Calculated properties

formula & symmetry & system & functional & remark & magnetic moment per atom [Bohr magnetons per atom] \\
\hline
FeRuPt$_{4}$Ni$_{4}$ & P4mm & - & HSEsol & - & 0.85 \\
LuMn$_{6}$Se$_{8}$ & Fm-3m & under uniaxial strain of +2% in the [111] direction, other dimensions fixed & PBEsol & not the ground state & 1.72 \\
Ag$_{2}$MnSiSSe$_{3}$ & Cm & - & r²SCAN & - & 0.62 \\
iron(III) oxybromide (FeOBr) & P2/c & - & LDA & - & 0.00 \\
MnFe$_{5}$Ga$_{4}$ & P4/mmm & [100], [001] shear strain component = +3.38% & PBEsol+SOC & - & 0.44 \\
K$_{3}$Ni$_{2}$ZnF$_{9}$ & P6$_{3}$/mmc & - & PBE+U & - & 0.27 \\
neptunium dodecaboride (NpB$_{12}$) & Fm-3m & - & HSE06 & - & 0.24 \\
CrIrPd6 & P4/mmm & - & optB88-vdW & doubtful & 0.24 \\
FePt$_{2}$Ga & I4/mmm & uniaxial strain ∥ [001]: -2% & PBEsol & - & 0.82 \\
hexagonal gadox & P-3m1 & +2.25% (11-20) biaxial strain & r²SCAN & - & 2.80 \\
CaCoNiPb$_{2}$ & P4$_{2}$/mmc & - & HSE12 & - & 0.36 \\
TaCoNiGa & P4$_{2}$/mmc & - & r²SCAN & doubtful & 0.31 \\